{"compound": "Ca3Mg2Ag", "space_group": "P4/mmm", "system": "(110) surface, 10.5 Å film", "method": "LDA", "remark": "doubtful: it includes the strain energy of another functional's geometry", "surface energy per unit area [J/m2]": 0.80}
{"compound": "IrRuMo3W3", "space_group": "R3", "system": "Pt dopant on an Ir site, 1 in 4", "method": "HSE06", "DOS within ~0.4 eV of E_F [states/eV per atom]": 0.771}
{"compound": "SnIr2La5", "space_group": "Fmmm", "system": "Al dopant on a Sn site, 1 in 4", "method": "PET-MAD-S 1.6 (machine-learned potential)", "substitution energy E_sub [eV]": 1.39}
{"compound": "Ag2BrI", "space_group": "P63mc", "system": "sheet, 2 layers", "method": "PBE0@PBE", "calculated energy gap [eV]": 3.05}
{"compound": "InCu3", "space_group": "I4/mmm", "system": "Au dopant on a Cu site (site 2 of 2), 1 in 24", "method": "HSE06", "DOS within ~0.4 eV of E_F [states/eV per atom]": 0.226}
{"compound": "LiRbCl2", "space_group": "P4/nmm", "system": "neutral Cl self-interstitial, 32-atom cell", "method": "vdW-DF-C09", "calculated max. energy gap near E_F [eV]": 3.934, "calculated energy of the lowest unoccupied state relative to the highest occupied state [eV]": 0.486}
{"compound": "Cr3W", "system": "(110)-oriented film, about 8 Å thick, with Fe for the outermost Cr", "method": "LDA", "work function φ [eV]": 5.11}
{"compound": "Hf2TiSnS4Se4", "space_group": "C2/m", "method": "PET-MAD-S 1.6 (machine-learned potential)", "remark": "doubtful: it includes the strain energy of another functional's geometry", "ΔE_f [eV atom⁻¹]": -1.30}
{"compound": "Hf2Ti2VSe10", "space_group": "C2/m", "system": "sheet, 2 layers", "method": "rVV10", "cleavage energy E_cl [J/m2]": 0.43}
{"compound": "CuIrMo6", "space_group": "Pm-3", "system": "Pt dopant on a Cu site, 1 in 4", "method": "WC", "DOS within ~0.4 eV of E_F [states/eV per atom]": 0.999}
{"compound": "GaFeMn6N2", "space_group": "Fm-3m", "system": "P dopant on a N site, 1 in 8", "method": "HSE06", "M_tot per cell [μB]": 99.18, "highest spin moment of any atom [μB]": 3.593}
{"compound": "Sr2Rh4InAs3", "space_group": "C222", "system": "Ru substituting for Rh (site 2 of 3), 1 in 12", "method": "PBEsol", "substitution energy E_sub [eV]": 0.34}
{"compound": "FePtCu2", "space_group": "I-4m2", "system": "(100) surface, 7.4 Å film", "method": "HSE03", "calculated energy gap [eV]": 0.00}
{"compound": "Al5Ni2Pt2Rh", "space_group": "P4/mmm", "system": "(110) surface plane, 8.3 Å film", "method": "PET-OMat-S (machine-learned potential)", "surface energy per unit area [J/m2]": 1.34}
{"compound": "Ni2La2GeSi", "space_group": "P-6m2", "system": "Pt dopant on a Ni site (next to 3 Ge), 1 in 8", "method": "HSE06", "substitution energy E_sub [eV]": -1.28}
{"compound": "SiO2", "space_group": "C2/m", "system": "Ag dopant on a Si site (site 2 of 3), 1 in 12", "method": "r2SCAN", "average distance from the impurity site to the 4 nearest atoms [Å]": 1.956, "volumetric strain based on volume per atom [%]": -0.488}
{"compound": "GaSr3O", "space_group": "Pm-3m", "method": "r2SCAN", "a-axis length [Å]": 5.119, "ρ_calc [g/cc]": 4.316, "average nearest-neighbor distance [Å]": 2.771, "mean Ga–neighbor distance (12 nearest neighbors) [Å]": 3.620}
{"compound": "Al3Ti2Zr3", "space_group": "C2", "method": "r2SCAN", "average volume per atom [Å^3/atom]": 18.7}
{"compound": "InSnAgSe3", "space_group": "Cmcm", "method": "PET-MAD-S 1.6+D3(BJ) (machine-learned potential)", "ΔE_f [eV atom⁻¹]": -0.44}
{"compound": "MnFeGe", "space_group": "Pmmn", "system": "(010) surface, 9.4 Å film", "method": "mBEEF", "DOS within ~0.2 eV of E_F [states/eV per atom]": 0.704, "spin polarization near E_F [%]": -46.30, "highest spin moment of any atom [μB]": 4.006}
{"compound": "Ba2SrTaO6", "space_group": "C2/m", "method": "SevenNet-0 (machine-learned potential)", "average volume per atom [Å^3/atom]": 16.9}
{"compound": "Cd3Mg2S5", "space_group": "R-3m", "system": "(11-20) surface plane, 7.5 Å film", "method": "TASK", "calculated lowest direct band-gap energy E_dir [eV]": 2.056}
{"compound": "RhTa2Zr2", "space_group": "I4/mmm", "system": "(110) surface plane, 4.7 Å film", "method": "HSE06", "calculated energy gap [eV]": 0.00}
{"compound": "Hg2ZnSTe2", "space_group": "I-4m2", "method": "HSE06", "CBM effective mass [m0]": 0.05}
{"compound": "ZnAgPS4", "space_group": "I-4", "system": "(100) surface plane, 5.7 Å film", "method": "r2SCAN", "average nearest-neighbor distance [Å]": 2.123, "z_max − z_min of the slab's atomic positions [Å]": 5.744, "minimum nearest-neighbour distance [Å]": 1.970}
{"compound": "Ni3V", "space_group": "Pmmn", "system": "(100) surface plane, 4.0 Å film", "method": "HSE06", "DOS within ~0.2 eV of E_F [states/eV per atom]": 0.575}
{"compound": "CuSr2O2Cl", "space_group": "R-3m", "system": "N dopant on an O site, 1 in 8", "method": "PBEsol", "M_tot per cell [μB]": 1, "highest spin moment of any atom [μB]": 0.376}
{"compound": "Ba6NO3F2", "space_group": "C2/m", "system": "(010) surface plane, 17.6 Å film", "method": "vdW-DF3-opt2", "work function φ [eV]": 2.46}
{"compound": "Al8PAs3Sb4", "space_group": "Pm", "system": "neutral Al vacancy defect (site 5 of 8), 32-atom cell", "method": "PBEsol+D3(BJ)", "remark": "doubtful", "M_tot per cell [μB]": 1.006}
{"compound": "Zr3N2", "space_group": "R3m", "system": "(11-20) surface plane, 4.8 Å film", "method": "r²SCAN+SOC", "remark": "doubtful: it includes the strain energy of another functional's geometry", "surface energy per unit area [J/m2]": 2.22}
{"compound": "NiTi", "space_group": "Pnma", "measured": "NiTi (B2, Pm-3m): formation enthalpy -68 kJ/mol", "method": "mBEEF", "remark": "doubtful: it includes the strain energy of another functional's geometry", "ΔE_f [eV atom⁻¹]": -0.45}
{"compound": "Ga4NP3", "space_group": "P3m1", "system": "(11-20) surface plane, 9.2 Å film", "method": "r2SCAN", "average nearest-neighbor distance [Å]": 2.165, "z_max − z_min of the slab's atomic positions [Å]": 8.105, "minimum nearest-neighbour distance [Å]": 1.840}